Computed values

With GGA-PBEsol, we obtain for Cu substituting for Ni at the Σ5 (210)[001] symmetric tilt grain boundary in CsCl-type NiAl (1.36 solute atoms per nm²) (remark: not checked against measurements) a lowest segregation energy relative to the same kind of site in bulk NiAl (negative if bound) of -0.29 eV.